amorphous SiO2 with 2.1 OSiMe3 and 2.1 OH per nm², O atom (in C5H10O2; bonded to C, and to Si of the surface) of reacted tBuCOOH (turned into C6H13O2 (with CH3 from the slab, on Si)), coverage 0.69 per nm²; r2SCAN on r2SCAN+rVV10 geometries (remark: one small patch, and a learned potential made the glass; the surface is metastable, as it has a lower form; other products may be lower); ground-state QTAIM charge of O: -1.41 e; Bader charge on O in the core-hole state, including the charge of the hole: -0.80 e; Bader electrons gained by the adsorbate upon core-hole creation (overestimates the charge transfer): 0.31
SiMe3(OMe) adsorbed on bare monoclinic HfO2(-111), coverage 0.76 per nm², intact; r2SCAN+rVV10; minimum O-Hf distance between adsorbate O and surface Hf: 2.33 Å; largest Si-O bond length change upon adsorption: 0.047 Å; largest C-O bond length change upon adsorption: 0.038 Å; largest Si-C bond length change upon adsorption: -0.017 Å